Relaxed structures from a DFT study of a vacancy of Ge next to a vacancy of Ge in Ge (Fd-3m)

They can include metastable forms and reference structures, such as a clean host or a free molecule. Learned potentials proposed many of the starting structures, and made any amorphous part.

A periodic cell (Ge254, charge -2, net moment 2 μB), relaxed in r2SCAN:
254
Lattice="-11.352 11.352 11.352 11.352 -11.352 11.352 11.352 11.352 -11.352" pbc="T T T"
Ge 12.763 9.932 -9.93
Ge 11.335 11.357 -8.522
Ge 12.768 7.095 -7.089
Ge 9.906 9.942 -7.104
Ge 8.431 11.374 -5.751
Ge 8.517 5.678 -5.673
Ge 14.188 5.674 -5.66
Ge 11.339 8.519 -5.678
Ge 7.08 9.939 -4.281
Ge 12.765 9.93 -4.257
Ge 9.885 12.767 -4.301
Ge 7.02 15.587 -4.339
Ge 12.787 4.243 -4.226
Ge 7.122 4.256 -4.233
Ge 18.441 4.259 -4.239
Ge 9.938 7.089 -4.246
Ge 5.66 11.365 -2.869
Ge 11.324 11.353 -2.862
Ge 8.469 14.193 -2.886
Ge 5.666 17.019 -2.865
Ge 2.836 2.835 -2.829
Ge 8.561 2.841 -2.794
Ge 14.218 2.846 -2.779
Ge 19.836 2.826 -2.808
Ge 5.682 5.679 -2.838
Ge 11.367 5.669 -2.814
Ge 17.018 5.664 -2.809
Ge 8.509 8.519 -2.849
Ge 14.188 8.506 -2.829
Ge 1.41 1.422 -1.409
Ge 7.112 1.418 -1.408
Ge 4.259 4.258 -1.417
Ge 7.108 7.09 -1.417
Ge 12.79 7.074 -1.39
Ge 4.259 9.935 -1.435
Ge 9.93 9.93 -1.422
Ge 7.083 12.77 -1.437
Ge 4.249 15.603 -1.436
Ge 12.908 1.403 -1.272
Ge 18.375 1.479 -1.346
Ge 10.015 4.235 -1.345
Ge 15.669 4.214 -1.338
Ge 8.544 0.014 0.016
Ge 5.685 2.84 0.003
Ge 14.202 5.631 0.042
Ge 2.834 5.676 0.001
Ge 8.54 5.667 0.009
Ge 5.679 8.514 -0.006
Ge 11.358 8.506 0.001
Ge 2.839 11.352 -0.01
Ge 8.507 11.354 -0.009
Ge 0.009 14.187 -0.009
Ge 5.673 14.192 -0.01
Ge 2.84 17.029 -0.008
Ge 11.497 2.852 0.135
Ge 16.806 2.621 0.222
Ge 14.449 0.097 0.263
Ge 7.11 -1.417 1.417
Ge 12.812 -1.376 1.431
Ge 18.384 -1.382 1.423
Ge 4.259 1.418 1.418
Ge 9.99 1.41 1.447
Ge 21.25 1.417 1.416
Ge 18.366 4.214 1.359
Ge 1.409 4.257 1.42
Ge 7.111 4.252 1.427
Ge 4.258 7.095 1.417
Ge 9.963 7.075 1.431
Ge 1.42 9.934 1.415
Ge 7.099 9.928 1.418
Ge -1.411 12.774 1.417
Ge 4.257 12.77 1.416
Ge 9.926 12.772 1.415
Ge 1.419 15.612 1.416
Ge 13.031 4.158 1.678
Ge 16.763 0.1 2.576
Ge 2.837 -2.838 2.84
Ge 8.526 -2.834 2.843
Ge 19.835 -2.819 2.825
Ge 5.685 0 2.837
Ge 2.835 2.839 2.839
Ge 8.548 2.84 2.841
Ge 19.807 2.846 2.81
Ge 11.413 5.64 2.835
Ge 16.987 5.632 2.825
Ge -0.016 5.674 2.84
Ge 5.683 5.677 2.835
Ge 2.836 8.514 2.839
Ge 8.528 8.505 2.839
Ge 14.191 8.503 2.837
Ge 5.675 11.349 2.841
Ge 0.002 11.351 2.841
Ge -2.832 14.189 2.842
Ge 2.837 14.191 2.841
Ge 8.505 14.187 2.84
Ge -0.005 17.033 2.839
Ge 14.176 -2.843 2.853
Ge 11.431 0.041 2.897
Ge 12.989 1.634 4.037
Ge 15.35 4.159 3.994
Ge 18.3 1.403 4.12
Ge 9.961 -1.408 4.247
Ge 15.599 -1.375 4.215
Ge 7.113 1.421 4.249
Ge -1.45 4.243 4.24
Ge 7.099 -4.256 4.258
Ge 18.441 -4.25 4.256
Ge 4.26 -1.419 4.256
Ge 1.409 1.416 4.254
Ge 4.26 4.26 4.257
Ge 9.968 4.255 4.272
Ge 1.412 7.095 4.26
Ge 7.1 7.095 4.261
Ge 12.754 7.11 4.274
Ge -1.419 9.93 4.263
Ge 4.254 9.932 4.264
Ge 9.925 9.943 4.262
Ge -4.241 12.771 4.273
Ge 1.422 12.768 4.267
Ge 7.085 12.774 4.266
Ge -1.413 15.607 4.266
Ge 4.255 15.608 4.266
Ge 16.892 2.853 5.529
Ge 17.009 -2.818 5.648
Ge 14.132 0.042 5.593
Ge 11.424 2.779 5.604
Ge 14.193 5.638 5.614
Ge 8.508 -5.681 5.682
Ge 14.189 -5.684 5.682
Ge 5.677 -2.84 5.68
Ge 11.353 -2.842 5.676
Ge 2.835 -0.001 5.674
Ge 8.532 -0.001 5.67
Ge -0.018 2.838 5.664
Ge 5.685 2.835 5.666
Ge -2.862 5.669 5.661
Ge 2.837 5.681 5.681
Ge 8.527 5.67 5.669
Ge 0.001 8.518 5.689
Ge 5.68 8.515 5.681
Ge 11.346 8.531 5.682
Ge -2.814 11.353 5.703
Ge 2.846 11.357 5.693
Ge 8.506 11.356 5.685
Ge -5.661 14.19 5.692
Ge 0.011 14.191 5.694
Ge 5.668 14.188 5.694
Ge 15.581 1.411 7.036
Ge 12.768 -7.099 7.101
Ge 4.262 -4.262 7.108
Ge 9.932 -4.259 7.096
Ge 15.61 -4.25 7.086
Ge 7.101 -1.414 7.089
Ge 12.781 -1.406 7.065
Ge 4.258 1.422 7.087
Ge 9.962 1.43 7.066
Ge 1.41 4.255 7.089
Ge 7.104 4.253 7.088
Ge 12.756 4.255 7.059
Ge -1.43 7.089 7.09
Ge 4.258 7.104 7.109
Ge 9.932 7.098 7.095
Ge 15.596 7.075 7.064
Ge -4.254 9.93 7.098
Ge 1.428 9.942 7.122
Ge 7.087 9.939 7.109
Ge -7.092 12.772 7.102
Ge -1.375 12.768 7.142
Ge 4.26 12.769 7.13
Ge 9.916 12.778 7.111
Ge 11.345 -5.681 8.52
Ge 8.515 -2.835 8.513
Ge 14.184 -2.833 8.5
Ge 5.678 0.004 8.507
Ge 11.357 -0.002 8.496
Ge 2.834 2.837 8.507
Ge 8.53 2.831 8.498
Ge 14.187 2.84 8.479
Ge -0.004 5.679 8.511
Ge 5.681 5.666 8.506
Ge 11.358 5.67 8.5
Ge -2.828 8.519 8.519
Ge 2.85 8.534 8.545
Ge 8.514 8.511 8.514
Ge 14.188 8.504 8.499
Ge -5.668 11.354 8.52
Ge 5.69 11.355 8.55
Ge 11.342 11.356 8.522
Ge 0.074 11.374 8.596
Ge 9.915 -7.094 9.938
Ge 7.095 -4.253 9.933
Ge 12.769 -4.256 9.929
Ge 4.258 -1.412 9.927
Ge 9.939 -1.414 9.927
Ge 1.403 1.419 9.917
Ge 7.103 1.422 9.925
Ge 12.779 1.421 9.915
Ge -1.444 4.256 9.905
Ge 4.255 4.255 9.931
Ge 9.94 4.253 9.924
Ge -4.259 7.09 9.92
Ge 1.42 7.102 9.939
Ge 7.101 7.078 9.927
Ge 12.766 7.094 9.927
Ge -7.095 9.928 9.928
Ge -1.396 9.94 9.948
Ge 9.919 9.939 9.94
Ge 4.255 9.969 9.995
Ge 5.679 -2.825 11.349
Ge 2.83 0 11.346
Ge 8.52 0.004 11.35
Ge -0.017 2.838 11.336
Ge 5.68 2.836 11.348
Ge -2.838 5.679 11.346
Ge 8.521 5.666 11.347
Ge -5.67 8.514 11.349
Ge 5.693 8.498 11.335
Ge 11.346 8.514 11.348
Ge 8.478 11.353 11.338
Ge 11.333 -8.516 11.36
Ge 8.485 -5.688 11.362
Ge 11.348 -2.839 11.351
Ge 2.841 5.677 11.354
Ge 0.027 8.534 11.37
Ge -8.517 11.349 11.352
Ge 4.271 -4.252 12.757
Ge 9.92 -4.262 12.766
Ge 1.421 -1.42 12.775
Ge 7.1 -1.412 12.77
Ge 4.258 1.42 12.77
Ge -4.26 4.258 12.768
Ge 1.412 4.256 12.763
Ge 7.097 4.255 12.773
Ge -7.094 7.095 12.77
Ge -1.41 7.102 12.769
Ge 4.255 7.106 12.772
Ge 9.918 7.104 12.77
Ge 8.504 -2.846 14.191
Ge -0.003 0.001 14.188
Ge 5.682 0 14.198
Ge 2.836 2.837 14.191
Ge -5.678 5.675 14.193
Ge -0.006 5.668 14.191
Ge 5.674 5.677 14.187
Ge 7.067 -4.278 15.59
Ge 4.253 -1.42 15.607
Ge 1.415 1.421 15.613
Ge -1.426 4.252 15.611
Ge 4.265 4.256 15.615
Ge 1.416 7.081 15.612
Ge 5.675 -2.846 17.022
Ge 2.839 0.001 17.031
Ge -0.009 2.834 17.037
Ge 1.413 -1.409 18.455

A periodic cell (Ge254, charge -2), relaxed in r2SCAN:
254
Lattice="-11.352 11.352 11.352 11.352 -11.352 11.352 11.352 11.352 -11.352" pbc="T T T"
Ge 12.764 9.935 -9.931
Ge 11.339 11.358 -8.518
Ge 12.769 7.095 -7.093
Ge 9.913 9.941 -7.098
Ge 8.51 5.683 -5.678
Ge 14.187 5.675 -5.669
Ge 11.344 8.517 -5.678
Ge 8.473 11.368 -5.707
Ge 7.104 4.26 -4.251
Ge 9.935 7.093 -4.253
Ge 7.086 9.941 -4.267
Ge 12.768 9.923 -4.25
Ge 9.913 12.768 -4.273
Ge 7.063 15.592 -4.297
Ge 12.78 4.247 -4.245
Ge 18.438 4.253 -4.237
Ge 15.611 7.078 -4.237
Ge 8.497 14.191 -2.857
Ge 5.672 17.02 -2.857
Ge 2.836 2.837 -2.837
Ge 8.533 2.84 -2.822
Ge 14.189 2.839 -2.799
Ge 19.834 2.824 -2.806
Ge 17.011 5.644 -2.797
Ge 5.679 5.685 -2.844
Ge 11.36 5.667 -2.827
Ge 8.512 8.516 -2.842
Ge 14.188 8.493 -2.821
Ge 11.342 11.349 -2.843
Ge 5.666 11.361 -2.85
Ge 7.101 1.416 -1.418
Ge 18.38 1.447 -1.352
Ge 9.973 4.24 -1.387
Ge 4.257 4.261 -1.422
Ge 7.102 7.091 -1.417
Ge 12.787 7.053 -1.386
Ge 4.259 9.933 -1.425
Ge 9.936 9.925 -1.416
Ge 7.094 12.768 -1.425
Ge 4.252 15.602 -1.431
Ge 12.837 1.397 -1.332
Ge 15.631 4.191 -1.332
Ge 8.526 0.009 0.01
Ge 5.681 2.84 -0.001
Ge 2.836 5.679 -0.004
Ge 8.533 5.667 0.004
Ge 5.678 8.513 -0.001
Ge 11.36 8.494 0.004
Ge 8.514 11.349 0
Ge 2.835 11.351 -0.006
Ge 5.676 14.192 -0.005
Ge 2.839 17.025 -0.006
Ge 11.438 2.859 0.066
Ge 14.168 5.587 0.068
Ge 14.425 0.203 0.203
Ge 16.822 2.603 0.205
Ge 7.101 -1.419 1.417
Ge 18.382 -1.354 1.448
Ge 12.838 -1.332 1.397
Ge 4.257 1.417 1.418
Ge 9.97 1.418 1.418
Ge 21.255 1.419 1.42
Ge 18.359 4.19 1.397
Ge 1.413 4.257 1.417
Ge 7.107 4.25 1.424
Ge 4.258 7.093 1.42
Ge 9.962 7.065 1.432
Ge 15.609 7.057 1.42
Ge 1.414 9.929 1.418
Ge 7.102 9.925 1.422
Ge 12.777 9.92 1.424
Ge -1.418 12.771 1.417
Ge 4.258 12.769 1.419
Ge 1.415 15.612 1.417
Ge 4.256 18.445 1.418
Ge 12.972 4.052 1.655
Ge 16.824 0.204 2.603
Ge 2.836 -2.837 2.838
Ge 8.534 -2.822 2.84
Ge 14.19 -2.8 2.839
Ge 19.836 -2.808 2.825
Ge 5.682 -0.001 2.841
Ge 2.837 2.839 2.84
Ge 8.543 2.837 2.838
Ge 19.827 2.839 2.839
Ge 11.416 5.611 2.81
Ge -0.007 5.675 2.84
Ge 5.682 5.673 2.837
Ge 2.838 8.515 2.84
Ge 8.529 8.498 2.838
Ge 14.19 8.485 2.838
Ge -0.004 11.347 2.839
Ge 5.679 11.349 2.841
Ge 11.354 11.345 2.837
Ge 2.836 14.191 2.839
Ge -0.008 17.035 2.835
Ge 11.439 0.065 2.86
Ge 16.96 5.588 2.861
Ge 12.975 1.652 4.053
Ge 15.373 4.052 4.055
Ge 12.78 -4.244 4.248
Ge 9.974 -1.387 4.241
Ge 15.632 -1.332 4.19
Ge 18.36 1.396 4.191
Ge -1.431 4.247 4.248
Ge 7.105 -4.251 4.26
Ge 18.439 -4.238 4.253
Ge 4.258 -1.423 4.262
Ge 1.413 1.416 4.258
Ge 7.108 1.424 4.251
Ge 4.259 4.26 4.26
Ge 9.957 4.264 4.265
Ge 1.417 7.095 4.259
Ge 7.098 7.094 4.26
Ge 12.764 7.07 4.264
Ge -1.426 9.923 4.26
Ge 4.255 9.935 4.264
Ge 9.933 9.929 4.261
Ge -4.254 12.77 4.261
Ge 1.418 12.768 4.263
Ge 7.092 12.772 4.264
Ge -1.42 15.611 4.258
Ge 4.259 15.609 4.263
Ge 17.012 -2.797 5.644
Ge 14.168 0.065 5.588
Ge 11.419 2.81 5.609
Ge 16.962 2.86 5.589
Ge 14.218 5.61 5.611
Ge 8.51 -5.679 5.684
Ge 14.187 -5.67 5.675
Ge 5.679 -2.844 5.686
Ge 11.36 -2.828 5.668
Ge 2.837 -0.005 5.68
Ge 8.534 0.004 5.668
Ge -0.007 2.84 5.676
Ge 5.682 2.836 5.674
Ge -2.849 5.667 5.668
Ge 2.84 5.683 5.684
Ge 8.521 5.671 5.672
Ge 0.002 8.517 5.684
Ge 5.678 8.514 5.68
Ge 11.356 8.505 5.672
Ge -2.833 11.348 5.686
Ge 8.513 11.348 5.68
Ge 2.842 11.358 5.689
Ge -5.673 14.19 5.679
Ge 0 14.192 5.682
Ge 5.669 14.185 5.689
Ge 12.768 -7.094 7.096
Ge 9.935 -4.253 7.093
Ge 15.611 -4.237 7.078
Ge 7.103 -1.417 7.092
Ge 12.787 -1.387 7.054
Ge 4.258 1.419 7.094
Ge 9.964 1.432 7.064
Ge 15.61 1.418 7.057
Ge 1.418 4.259 7.096
Ge 7.098 4.26 7.095
Ge 12.763 4.264 7.071
Ge -1.423 7.093 7.093
Ge 4.256 7.11 7.111
Ge 9.931 7.096 7.096
Ge 15.595 7.065 7.065
Ge -4.26 9.925 7.092
Ge 1.422 9.941 7.115
Ge 7.09 9.937 7.102
Ge 12.767 9.929 7.095
Ge -1.403 12.769 7.115
Ge 4.256 12.771 7.125
Ge 9.916 12.771 7.112
Ge 11.344 -5.679 8.518
Ge 8.512 -2.842 8.516
Ge 14.187 -2.822 8.494
Ge 5.678 -0.002 8.514
Ge 11.36 0.004 8.494
Ge 2.839 2.839 8.515
Ge 8.53 2.837 8.497
Ge 14.191 2.837 8.484
Ge 0.002 5.683 8.518
Ge 5.679 5.679 8.515
Ge 11.356 5.671 8.507
Ge -2.835 8.516 8.516
Ge 2.851 8.544 8.544
Ge 8.515 8.513 8.513
Ge 14.19 8.498 8.499
Ge -5.676 11.349 8.514
Ge 5.683 11.345 8.538
Ge 11.348 11.348 8.515
Ge 0.031 11.368 8.555
Ge 12.764 -9.932 9.936
Ge 9.913 -7.099 9.942
Ge 7.087 -4.268 9.941
Ge 12.767 -4.251 9.923
Ge 4.259 -1.426 9.934
Ge 9.936 -1.417 9.926
Ge 1.415 1.418 9.93
Ge 7.103 1.422 9.925
Ge 12.777 1.424 9.92
Ge -1.425 4.26 9.924
Ge 4.255 4.263 9.936
Ge 9.933 4.26 9.93
Ge -4.26 7.091 9.926
Ge 1.422 7.114 9.941
Ge 7.09 7.103 9.938
Ge 12.768 7.094 9.93
Ge -7.098 9.925 9.926
Ge -1.409 9.941 9.942
Ge 9.925 9.937 9.938
Ge 4.229 9.998 9.998
Ge 11.342 -2.845 11.349
Ge 8.514 -0.002 11.35
Ge -0.004 2.838 11.349
Ge 5.679 2.84 11.349
Ge 11.354 2.836 11.346
Ge -2.832 5.685 11.349
Ge 8.513 5.679 11.349
Ge 5.682 8.539 11.346
Ge 11.348 8.514 11.349
Ge -8.517 11.349 11.349
Ge 8.489 11.344 11.345
Ge 11.339 -8.519 11.359
Ge 8.472 -5.708 11.369
Ge 5.666 -2.852 11.362
Ge 2.835 -0.006 11.352
Ge 2.842 5.688 11.358
Ge -5.675 8.513 11.35
Ge 0.032 8.555 11.368
Ge 9.912 -4.274 12.769
Ge 7.094 -1.426 12.769
Ge -1.418 1.417 12.772
Ge 4.258 1.418 12.77
Ge -4.254 4.261 12.77
Ge 1.418 4.263 12.769
Ge 7.092 4.263 12.772
Ge -1.403 7.115 12.769
Ge 4.256 7.123 12.771
Ge 9.917 7.11 12.772
Ge 8.496 -2.859 14.193
Ge 5.676 -0.006 14.192
Ge -2.84 2.837 14.192
Ge 2.836 2.838 14.192
Ge 8.512 2.839 14.189
Ge -5.672 5.679 14.192
Ge 0.001 5.682 14.193
Ge 5.669 5.688 14.186
Ge 7.062 -4.299 15.593
Ge 4.252 -1.432 15.603
Ge 1.415 1.416 15.613
Ge -1.42 4.258 15.612
Ge 4.259 4.263 15.61
Ge 5.672 -2.858 17.02
Ge 2.839 -0.007 17.026
Ge -0.009 2.835 17.037
Ge 4.255 1.417 18.446

A periodic cell (Ge254, charge -3, net moment 3 μB), relaxed in r2SCAN:
254
Lattice="-11.352 11.352 11.352 11.352 -11.352 11.352 11.352 11.352 -11.352" pbc="T T T"
Ge 12.763 9.931 -9.931
Ge 9.93 12.766 -9.93
Ge 9.922 9.927 -7.101
Ge 7.096 12.764 -7.096
Ge 11.35 8.52 -5.675
Ge 8.524 11.358 -5.67
Ge 5.684 14.19 -5.672
Ge 9.915 7.093 -4.276
Ge 7.092 9.928 -4.269
Ge 5.672 5.678 -2.847
Ge 11.342 5.678 -2.848
Ge 8.516 8.519 -2.841
Ge 5.682 11.353 -2.841
Ge 2.834 19.864 -2.836
Ge 18.449 1.42 -1.422
Ge 4.256 4.255 -1.421
Ge 9.929 4.256 -1.421
Ge 15.609 4.256 -1.421
Ge 7.093 7.096 -1.422
Ge 12.767 7.097 -1.424
Ge 4.257 9.934 -1.421
Ge 9.944 9.944 -1.423
Ge 7.111 12.775 -1.423
Ge 4.258 15.608 -1.419
Ge 2.836 -0.001 0.002
Ge 0.001 2.837 0.003
Ge 5.676 2.834 0.002
Ge 11.352 2.835 -0.002
Ge 17.031 2.836 0.005
Ge 2.837 5.678 0.002
Ge 8.507 5.673 0.001
Ge 14.188 5.677 0.001
Ge 5.676 8.516 0.003
Ge 11.349 8.513 0.002
Ge 2.835 11.353 -0.001
Ge 8.532 11.363 0.005
Ge 5.686 14.191 -0.001
Ge 2.835 17.029 0
Ge 7.102 -1.42 1.423
Ge 12.758 -1.425 1.427
Ge 4.254 1.418 1.427
Ge 9.929 1.423 1.423
Ge 15.604 1.411 1.414
Ge 1.422 4.255 1.428
Ge 7.087 4.259 1.428
Ge 12.767 4.257 1.423
Ge -1.416 7.094 1.426
Ge 4.256 7.096 1.428
Ge 9.928 7.093 1.421
Ge 1.415 9.933 1.423
Ge 7.102 9.938 1.419
Ge 4.26 12.773 1.416
Ge 1.407 15.609 1.414
Ge 2.838 -2.833 2.843
Ge 5.68 -0.001 2.843
Ge 11.353 0.004 2.837
Ge 17.027 -0.012 2.831
Ge 8.508 2.837 2.844
Ge 14.192 2.836 2.839
Ge 11.342 5.672 2.847
Ge -2.84 8.519 2.839
Ge 2.833 8.513 2.85
Ge 8.508 8.51 2.845
Ge 14.186 8.512 2.842
Ge -0.013 11.358 2.834
Ge 5.676 11.352 2.841
Ge 2.834 14.191 2.834
Ge -0.019 17.03 2.829
Ge 0.002 0.005 2.85
Ge -2.821 2.84 2.857
Ge 2.845 2.843 2.855
Ge 0.007 5.678 2.852
Ge 5.668 5.673 2.855
Ge 15.594 -1.443 4.226
Ge -1.456 15.603 4.225
Ge 4.258 15.612 4.25
Ge 4.255 -1.409 4.271
Ge 9.933 -1.417 4.257
Ge 1.423 1.427 4.28
Ge 7.086 1.426 4.27
Ge 12.765 1.423 4.262
Ge -1.388 4.252 4.291
Ge 4.256 4.258 4.292
Ge 9.914 4.262 4.274
Ge 15.611 4.256 4.261
Ge -4.238 7.093 4.275
Ge 1.431 7.083 4.283
Ge 7.088 7.096 4.275
Ge 12.768 7.092 4.262
Ge -1.415 9.928 4.265
Ge 4.261 9.929 4.267
Ge 9.934 9.934 4.255
Ge 1.415 12.769 4.255
Ge 7.103 12.776 4.25
Ge 1.409 18.446 4.252
Ge -2.87 17.033 5.642
Ge 5.681 -2.843 5.671
Ge 11.36 -2.845 5.663
Ge 17.022 -2.846 5.653
Ge 2.852 0.024 5.707
Ge 8.513 -0.003 5.676
Ge 14.191 -0.01 5.662
Ge 5.686 2.838 5.71
Ge 11.342 2.838 5.682
Ge 0.06 2.864 5.74
Ge -2.802 5.681 5.708
Ge 2.854 5.686 5.728
Ge 8.479 5.661 5.709
Ge 14.187 5.673 5.683
Ge -5.673 8.516 5.677
Ge 0.008 8.51 5.694
Ge 5.659 8.499 5.704
Ge 11.343 8.509 5.683
Ge 2.834 11.346 5.681
Ge -2.843 11.357 5.667
Ge 8.512 11.351 5.677
Ge -0.021 14.192 5.657
Ge 5.678 14.192 5.671
Ge 2.834 17.028 5.671
Ge 4.254 -4.255 7.094
Ge 9.937 -4.257 7.088
Ge 15.601 -4.262 7.078
Ge 1.419 -1.407 7.102
Ge 7.093 -1.423 7.096
Ge 12.765 -1.418 7.09
Ge -1.397 1.425 7.104
Ge 9.914 1.428 7.105
Ge 15.608 1.414 7.09
Ge -4.24 4.255 7.104
Ge 12.76 4.259 7.103
Ge -7.092 7.093 7.099
Ge 9.911 7.095 7.102
Ge -4.245 9.927 7.099
Ge 1.439 9.911 7.118
Ge 7.092 9.93 7.096
Ge -1.418 12.765 7.094
Ge 4.259 12.772 7.091
Ge -4.265 15.607 7.081
Ge 1.408 15.607 7.084
Ge 4.24 1.467 7.158
Ge 1.525 4.239 7.215
Ge 7.015 4.312 7.17
Ge -1.353 7.071 7.154
Ge 4.304 7.054 7.173
Ge 8.518 -8.512 8.512
Ge 5.679 -5.676 8.51
Ge 11.359 -5.678 8.505
Ge 2.842 -2.83 8.518
Ge 8.517 -2.842 8.509
Ge 14.192 -2.837 8.506
Ge 0.032 0.029 8.537
Ge 5.688 0.005 8.505
Ge 11.343 0.001 8.51
Ge 8.47 2.838 8.507
Ge 14.186 2.835 8.513
Ge -2.806 2.852 8.529
Ge -5.666 5.676 8.518
Ge 11.332 5.672 8.522
Ge -2.814 8.506 8.519
Ge 8.474 8.49 8.531
Ge 0.006 11.341 8.513
Ge 11.344 11.347 8.514
Ge -5.673 11.351 8.509
Ge 5.673 11.352 8.516
Ge -2.842 14.191 8.507
Ge 2.833 14.188 8.509
Ge 0.128 5.706 8.623
Ge 2.827 8.46 8.553
Ge 5.432 5.453 8.729
Ge 3.087 2.984 8.752
Ge 9.938 -7.092 9.931
Ge 7.093 -4.254 9.935
Ge 12.77 -4.253 9.93
Ge 4.254 -1.399 9.936
Ge 9.916 -1.408 9.935
Ge 12.76 1.42 9.935
Ge 1.472 1.48 9.931
Ge -1.358 4.255 9.95
Ge 9.893 4.257 9.932
Ge 7 7.036 9.881
Ge -4.238 7.089 9.94
Ge 12.76 7.094 9.934
Ge -7.093 9.932 9.933
Ge -1.386 9.908 9.948
Ge 4.262 9.916 9.92
Ge 9.914 9.922 9.928
Ge -4.252 12.765 9.934
Ge 1.423 12.763 9.936
Ge 7.022 1.471 9.96
Ge 1.682 6.949 10.181
Ge 5.41 2.984 11.102
Ge 5.671 -2.83 11.349
Ge 8.48 0.025 11.337
Ge 11.332 2.844 11.345
Ge 8.451 5.678 11.335
Ge -5.667 8.512 11.35
Ge 0.071 8.462 11.324
Ge -2.822 11.341 11.349
Ge 2.84 11.332 11.349
Ge 8.516 -5.676 11.354
Ge 11.345 -2.832 11.35
Ge 2.831 0.017 11.365
Ge 0.094 2.896 11.403
Ge -2.8 5.676 11.353
Ge 5.622 8.452 11.353
Ge 11.335 8.51 11.355
Ge 8.502 11.341 11.356
Ge 4.008 6.949 12.535
Ge 1.66 4.48 12.556
Ge 4.267 1.472 12.731
Ge 6.965 4.226 12.661
Ge 7.061 9.903 12.748
Ge 7.104 -7.097 12.781
Ge 4.261 -4.255 12.775
Ge 1.421 -1.42 12.768
Ge 7.088 -1.408 12.772
Ge -1.38 1.443 12.754
Ge 9.907 1.426 12.766
Ge -4.238 4.261 12.763
Ge -7.092 7.098 12.771
Ge -1.377 7.095 12.777
Ge 9.899 7.081 12.756
Ge 2.791 2.879 14.112
Ge 8.446 2.862 14.13
Ge 0.079 5.621 14.114
Ge 5.57 5.693 14.07
Ge 2.854 8.467 14.127
Ge 5.685 -5.674 14.2
Ge 0.002 0.003 14.188
Ge 5.654 0.021 14.167
Ge -2.817 2.838 14.183
Ge -5.666 5.674 14.182
Ge -2.82 8.505 14.18
Ge 8.491 8.508 14.18
Ge 7.034 7.069 15.545
Ge 4.26 -1.414 15.604
Ge 1.435 1.435 15.58
Ge 7.085 1.423 15.59
Ge 4.24 4.247 15.557
Ge -1.385 4.272 15.576
Ge -4.248 7.095 15.603
Ge 1.408 7.095 15.575
Ge 2.833 0.004 17.017
Ge 0.006 2.837 17.009
Ge 5.663 2.849 17.002
Ge -2.82 5.671 17.011
Ge 2.838 5.675 16.993
Ge 1.417 -1.419 18.444
Ge -1.414 1.423 18.44
Ge 4.26 1.42 18.435
Ge -4.249 4.261 18.438
Ge 1.426 4.26 18.43
Ge 2.837 2.837 19.857
Ge 1.418 1.417 21.282
